We ran r2SCAN meta-GGA on a neutral La vacancy in α-ThSi2-type LaSi2 in I41/amd (30-atom cell) and found that its density of states within about 0.4 eV of the Fermi level is 0.410 states/eV per atom. We ran DFT (PBEsol) on the Si_{Ga} defect in InGaSe2 in P4/mmm (doped with 25% silicon) and found that its density of states within about 0.4 eV of the Fermi level is 0.359 states/eV per atom. We ran BLYP on HfNb3Al2C2 in P3m1 and found that its density of states within about 0.4 eV of the Fermi level is 0.369 states/eV per atom. We ran DFT (PBEsol) on the N_{S} defect in HfZrGe2S8 in P422 (doped with 12.5% nitrogen) and found that its density of states within about 0.4 eV of the Fermi level is 0.254 states/eV per atom. We ran DFT (PBE) on a sheet of SbVTe3Se and found that its density of states within about 0.4 eV of the Fermi level is 0.531 states/eV per atom, its spin polarisation near the Fermi level is 39.17 % and its largest spin moment on one atom is 1.162 μB. We ran SCAN on the Nb_{Ta} defect in TaMo2N3 in Pmm2 (doped with 25% niobium) and found that its density of states within about 0.4 eV of the Fermi level is 0.419 states/eV per atom. When the V_{Zr}^× defect in TiP-type ZrAs (simulation box of 32 atoms) is calculated with r2SCAN meta-GGA, the density of states within about 0.4 eV of the Fermi level is 0.386 states/eV per atom. We ran DFT (PBEsol) on TiTaMo2 in Fm-3m and found that its density of states within about 0.4 eV of the Fermi level is 1.078 states/eV per atom. When Mo substituting for Nb (site 2 of 3) in TaNbC2 in P1 (1 in 6) is calculated with revPBE, the density of states within about 0.4 eV of the Fermi level is 0.332 states/eV per atom. We ran r2SCAN meta-GGA on the P_{Ta}^× defect (site 1 of 3) in TaNbP2 in Cm (simulation box of 36 atoms) and found that its density of states within about 0.4 eV of the Fermi level is 0.312 states/eV per atom. When TiNbGe4 in Amm2 is calculated with DFT (PBEsol), the density of states within about 0.4 eV of the Fermi level is 0.512 states/eV per atom. When NbPSe in C2/m is calculated with r2SCAN meta-GGA, the density of states within about 0.4 eV of the Fermi level is 0.438 states/eV per atom. We ran r2SCAN meta-GGA on the V_{Cd}^× defect (next to 4 Cd and 8 Os) in Os4Cd3Si3 in C2/m (simulation box of 30 atoms) and found that its density of states within about 0.4 eV of the Fermi level is 0.607 states/eV per atom. We ran DFT (PBEsol) on CsCl-type RuSi and found that its density of states within about 0.4 eV of the Fermi level is 0.148 states/eV per atom. We ran DFT (PBEsol) on the W_{Ta} defect in TaPbSe2 in P-6m2 (doped with 25% tungsten) and found that its density of states within about 0.4 eV of the Fermi level is 0.259 states/eV per atom. We ran DFT (PBE) on Zn substituting for Si (site 1 of 3) in Pt4GeSi3 in Pm (8.33% Zn) and found that its density of states within about 0.4 eV of the Fermi level is 0.243 states/eV per atom.